According to PBE, Si₂O₇S (No. 5) has a mass density of 2.17 g/cc, a decomposition energy (negative if stable) of -8 meV per atom and a cohesive energy of the solid of 5.50 eV per atom.
At the r2SCAN level, NaLuHf2O6 (R3) shows a mass density of 8.48 g/cc, a decomposition energy (negative if stable) of 34 meV per atom and a cohesive energy of the solid of 7.02 eV per atom.
According to r2SCAN, ReWP (No. 62) has a mass density of 15.81 g/cc, a decomposition energy (negative if stable) of 187 meV per atom, a cohesive energy of the solid of 6.41 eV per atom and an electronic density of states at the Fermi level N(EF) of 0.46 per eV per atom.
According to r2SCAN+rVV10, Y₃LaP₄ (No. 65) has a mass density of 4.58 g/cc, a decomposition energy (negative if stable) of 21 meV per atom, a cohesive energy of the solid of 5.78 eV per atom and an electronic density of states at the Fermi level N(EF) of 0.07 per eV per atom.